Crystal, Case, Method, Remark, (−/+) CTL below the CBM [eV]
substitutional N at the O site in low-density amorphous InGaZnO4 (ρ = 5.24 g/cm³), site average, DFT-r2SCAN, "a learned potential made the glass; not checked against measurements, and a related check on crystals missed; the RPA puts such levels lower in energy", 0.86